Formula	Symmetry	Functional	net magnetization [μB/atom]
cubic Ba2AuAs	Fm-3m, No. 225	r²SCAN	0.0